Calculated properties

Task: estimate the DD-PBE0 on HSE06 geometries result for a pair made of germanium incorporated on the yttrium sublattice and germanium incorporated on the yttrium sublattice in cubic Y2O3 (charge -1, spin 1/2, on the Y site with 6 O at a mean 2.28 Å and the Y site with 6 O at a mean 2.28 Å, about C1 symmetry, nucleus: O with 1 Ge at 1.78 Å and 2 Y at 2.22 to 2.50 Å, 1.78 Å from the atom with the most spin) (remark: this charge is never the stable one).
Answer: ¹⁷O Fermi contact term -49.7 MHz, axial component of the ¹⁷O hyperfine tensor, (A∥ − A_iso)/2 -18.1 MHz, quadrupolar coupling constant χ of oxygen-17 -5.20 MHz and site spin magnetisation (Voronoi-cell integration) 0.102 electrons

Q: What does r2SCAN on HSE06 geometries give for Ca on Ga's site next to Zr on Ga's site in beta-Ga2O3 (C2/m) (charge +1, spin 1/2, on the Ga site with 6 O at a mean 2.00 Å and the Ga site with 6 O at a mean 2.00 Å, about C1 symmetry, nucleus: O with 2 Ga at 1.91 to 2.07 Å and 1 Ca at 2.29 Å, with the most spin) (remark: in a test radical the isotropic part was over 25% off the all-electron value)?
A: The ¹⁷O Fermi contact term is -90.7 MHz and the axial component of the ¹⁷O hyperfine tensor, (A∥ − A_iso)/2 is -107 MHz.

Task: estimate the hybrid DFT (HSE06) result for a pair made of gallium incorporated on the aluminum sublattice and an aluminum monovacancy in α-Al2O3 (charge 0, spin 3/2, about C1 symmetry, nucleus: O with 3 Al at 1.86 to 1.93 Å, 3.28 Å from the atom with the most spin) (remark: a state with opposed spins is lower; the ground state is unsure).
Answer: ¹⁷O Fermi contact term -16.1 MHz, axial component of the ¹⁷O hyperfine tensor, (A∥ − A_iso)/2 -40.4 MHz, quadrupolar coupling constant χ of oxygen-17 -13.0 MHz, EFG asymmetry parameter η 0.22, site spin magnetisation (Voronoi-cell integration) 0.777 electrons and s-projected spin magnetization within the atom's PAW sphere 0.012 electrons

Q: What does DD-PBE0 on HSE06 geometries give for nickel incorporated on the hafnium sublattice in zircon-type HfSiO4 (charge 0, spin 1, about C1 symmetry, nucleus: O with 1 Si at 1.62 Å, 1 Ni at 2.12 Å and 1 Hf at 2.17 Å, 2.12 Å from the atom with the most spin)?
A: The ¹⁷O Fermi contact term is -21.5 MHz, the axial component of the ¹⁷O hyperfine tensor, (A∥ − A_iso)/2 is -3.11 MHz, the quadrupolar coupling constant χ of oxygen-17 is 3.50 MHz and the site spin magnetisation (Voronoi-cell integration) is 0.027 electrons.

Task: estimate the PBEsol on HSE06 geometries result for a nitrogen interstitial defect in c-In2O3 (charge +2, spin 1/2, about C1 symmetry, nucleus: O with 1 N at 1.34 Å and 2 In at 2.21 to 2.27 Å, 1.34 Å from the atom with the most spin).
Answer: ¹⁷O Fermi contact term -6.07 MHz, axial component of the ¹⁷O hyperfine tensor, (A∥ − A_iso)/2 -25.4 MHz, quadrupolar coupling constant χ of oxygen-17 -9.97 MHz and site spin magnetisation (Voronoi-cell integration) 0.146 electrons

Q: What does hybrid DFT (HSE06) give for yttrium incorporated on the zirconium sublattice in HfZrO4 (Pc) (polar orthorhombic phase, Hf and Zr in alternate (001) planes, charge 0, spin 1/2, about C1 symmetry, nucleus: O with 2 Hf at 2.08 to 2.12 Å and 1 Zr at 2.21 Å, 2.71 Å from the atom with the most spin) (remark: a lower, rearranged state exists)?
A: The ¹⁷O Fermi contact term is -7.91 MHz, the axial component of the ¹⁷O hyperfine tensor, (A∥ − A_iso)/2 is -8.77 MHz, the quadrupolar coupling constant χ of oxygen-17 is 0.87 MHz, the EFG asymmetry parameter η is 0.62, the site spin magnetisation (Voronoi-cell integration) is 0.050 electrons and the s-projected spin magnetization within the atom's PAW sphere is 0.001 electrons.

Task: estimate the hybrid DFT (HSE06) result for Ti on Hf's site next to a vacancy of O in HfO2 (Pca21) (charge +1, spin 1/2, on the O site with 4 Hf at a mean 2.18 Å, about C1 symmetry, nucleus: O with 1 Ti at 1.91 Å and 2 Hf at 2.12 to 2.13 Å, 1.91 Å from the atom with the most spin) (remark: the electron may be partly the host's own).
Answer: ¹⁷O Fermi contact term 4.53 MHz, axial component of the ¹⁷O hyperfine tensor, (A∥ − A_iso)/2 -0.82 MHz, quadrupolar coupling constant χ of oxygen-17 1.63 MHz, EFG asymmetry parameter η 0.56, site spin magnetisation (Voronoi-cell integration) -0.002 electrons and s-projected spin magnetization within the atom's PAW sphere -0.001 electrons

Q: What does r2SCAN on HSE06 geometries give for a pair made of gallium incorporated on the aluminum sublattice and oxygen incorporated on the nitrogen sublattice in 2H-AlN (charge 0, spin 1/2, about Cs symmetry, nucleus: O with 3 Al at 1.81 to 1.83 Å, part of the defect, 2.51 Å from the atom with the most spin) (remark: this charge is never the stable one; in a test radical the isotropic part was over 25% off the all-electron value)?
A: The ¹⁷O Fermi contact term is -193 MHz and the axial component of the ¹⁷O hyperfine tensor, (A∥ − A_iso)/2 is -19.0 MHz.

Q: What does PBEsol on HSE06 geometries give for phosphorus incorporated on the silicon sublattice in zircon-type ZrSiO4 (charge -2, spin 1/2, about C1 symmetry, nucleus: O with 2 Zr at 1.92 to 2.02 Å, 2.67 Å from the atom with the most spin) (remark: this charge is never the stable one)?
A: The ¹⁷O Fermi contact term is -23.4 MHz, the axial component of the ¹⁷O hyperfine tensor, (A∥ − A_iso)/2 is -2.19 MHz, the quadrupolar coupling constant χ of oxygen-17 is 1.14 MHz and the site spin magnetisation (Voronoi-cell integration) is 0.027 electrons.

Task: estimate the PBEsol on HSE06 geometries result for a pair made of boron incorporated on the silicon sublattice and sulfur incorporated on the oxygen sublattice in alpha-quartz SiO2 (charge 0, spin 1/2, about C1 symmetry, nucleus: O with 2 Si at 1.61 to 1.62 Å, 2.93 Å from the atom with the most spin).
Answer: ¹⁷O Fermi contact term -6.61 MHz, axial component of the ¹⁷O hyperfine tensor, (A∥ − A_iso)/2 -6.48 MHz, quadrupolar coupling constant χ of oxygen-17 -4.63 MHz and site spin magnetisation (Voronoi-cell integration) 0.040 electrons

Q: What does r2SCAN on HSE06 geometries give for rhenium incorporated on the zinc sublattice in zincite (ZnO) (charge +2, spin 3/2, about Cs symmetry, nucleus: O with 3 Zn at 2.03 to 2.07 Å and 1 Re at 2.04 Å, 2.04 Å from the atom with the most spin) (remark: in a test radical the isotropic part was over 25% off the all-electron value)?
A: The ¹⁷O Fermi contact term is -7.30 MHz and the axial component of the ¹⁷O hyperfine tensor, (A∥ − A_iso)/2 is 3.10 MHz.

Task: estimate the hybrid DFT (HSE06) result for a pair made of phosphorus incorporated on the germanium sublattice and yttrium incorporated on the germanium sublattice in quartz-type GeO2 (charge +1, spin 1/2, about C1 symmetry, nucleus: O with 1 Ge at 1.81 Å and 1 Y at 2.48 Å, with the most spin) (remark: a lower, rearranged state exists).
Answer: ¹⁷O Fermi contact term -45.6 MHz, axial component of the ¹⁷O hyperfine tensor, (A∥ − A_iso)/2 -135 MHz, quadrupolar coupling constant χ of oxygen-17 -14.3 MHz, EFG asymmetry parameter η 0.80, site spin magnetisation (Voronoi-cell integration) 0.932 electrons and s-projected spin magnetization within the atom's PAW sphere 0.013 electrons

Task: estimate the PBEsol on HSE06 geometries result for a pair made of fluorine incorporated on the oxygen sublattice and magnesium incorporated on the zirconium sublattice in monoclinic ZrO2 (charge 0, spin 1/2, on the O site with 3 Zr at a mean 2.09 Å, about C1 symmetry, nucleus: O with 2 Zr at 2.01 to 2.02 Å and 1 Mg at 2.15 Å, 2.73 Å from the atom with the most spin) (remark: this charge is never the stable one).
Answer: ¹⁷O Fermi contact term -5.40 MHz, axial component of the ¹⁷O hyperfine tensor, (A∥ − A_iso)/2 -12.5 MHz, quadrupolar coupling constant χ of oxygen-17 1.32 MHz and site spin magnetisation (Voronoi-cell integration) 0.081 electrons

Q: What does r2SCAN on HSE06 geometries give for a pair made of boron incorporated on the silicon sublattice and a nitrogen antisite on the oxygen site in orthorhombic Si2N2O (Cmc21) (charge 0, spin 1, about C1 symmetry, nucleus: O with 2 Si at 1.62 to 1.63 Å, 4.86 Å from the atom with the most spin) (remark: in a test radical the isotropic part was over 25% off the all-electron value)?
A: The ¹⁷O Fermi contact term is -2.61 MHz and the axial component of the ¹⁷O hyperfine tensor, (A∥ − A_iso)/2 is -0.51 MHz.

Q: What does DD-PBE0 on HSE06 geometries give for a pair made of gallium incorporated on the magnesium sublattice and a magnesium monovacancy in B1 MgO (charge +1, spin 1, about C2v symmetry, nucleus: O with 5 Mg at 2.02 to 2.06 Å, 3.06 Å from the atom with the most spin, mean of 2 alike)?
A: The ¹⁷O Fermi contact term is -3.32 MHz, the axial component of the ¹⁷O hyperfine tensor, (A∥ − A_iso)/2 is -2.01 MHz, the quadrupolar coupling constant χ of oxygen-17 is -0.67 MHz and the site spin magnetisation (Voronoi-cell integration) is 0.040 electrons.

Task: estimate the PBEsol on HSE06 geometries result for tungsten incorporated on the titanium sublattice in rutile TiO2 (P42/mnm) (charge 0, spin 1, about Cs symmetry, nucleus: O with 2 Ti at 1.96 to 2.02 Å and 1 W at 1.98 Å, 3.47 Å from the atom with the most spin, mean of 2 alike).
Answer: ¹⁷O Fermi contact term 0.58 MHz, axial component of the ¹⁷O hyperfine tensor, (A∥ − A_iso)/2 -2.41 MHz, quadrupolar coupling constant χ of oxygen-17 -1.32 MHz and site spin magnetisation (Voronoi-cell integration) 0.038 electrons